First-principles data

When Ag4CuAl5 (P4/mmm) is calculated with PBEsol, the N(E) within ~0.2 eV of EF is 0.367 states/eV per atom. When Zr2Ag3 (P4/nmm) (+2% biaxial strain in the (100) plane) is calculated with HSE06, the N(E) within ~0.2 eV of EF is 0.468 states/eV per atom and the avg. in-plane stress (+ = tension) is 1.700 GPa. We ran HSE12+SOC on tetragonal Ti3Mo2 (I4/mmm) and found that its N(E) within ~0.2 eV of EF is 0.769 states/eV per atom. When hexagonal VHfS4 (P-6m2) (on the lattice of WHfS4) is calculated with r2SCAN+rVV10, the N(E) within ~0.2 eV of EF is 0.088 states/eV per atom, the spin polarization near the Fermi level is 59.05 % and the maximum site-projected spin moment is 1.122 Bohr magnetons. When Mg2SbN (R-3m) (on the lattice of Mg2BiN) is calculated with SCAN+rVV10, the N(E) within ~0.2 eV of EF is 0.127 states/eV per atom. When TiZnGe (P-6m2) is calculated with MS2, the N(E) within ~0.2 eV of EF is 0.698 states/eV per atom and the average electron speed at the Fermi level is 3.050 10⁵ m/s. When PdCu4 (I4/m) (+2.25% uniaxial strain along [001]) is calculated with PBEsol, the N(E) within ~0.2 eV of EF is 0.325 states/eV per atom, the E_strain is 1.588 meV atom⁻¹ and the stress along the uniaxial loading direction (positive for tension) is 1.966 GPa. When cubic MgTiPtZn (F-43m) is calculated with r2SCAN+SOC, the N(E) within ~0.2 eV of EF is 0.443 states/eV per atom and the average electron speed at the Fermi level is 2.872 10⁵ m/s. When tetragonal Ta3W2Nb (P4/mmm) is calculated with HSE06, the N(E) within ~0.2 eV of EF is 0.779 states/eV per atom. We ran PBEsol+SOC on cubic CoGaGe (F-43m) and found that its N(E) within ~0.2 eV of EF is 0.652 states/eV per atom and its average electron speed at the Fermi level is 5.819 10⁵ m/s. When rhombohedral HfNbCN (R3m) is calculated with GAM, the N(E) within ~0.2 eV of EF is 0.343 states/eV per atom and the average electron speed at the Fermi level is 6.435 10⁵ m/s. When L12 NbRh3 is calculated with SCAN, the N(E) within ~0.2 eV of EF is 0.487 states/eV per atom and the average electron speed at the Fermi level is 5.689 10⁵ m/s.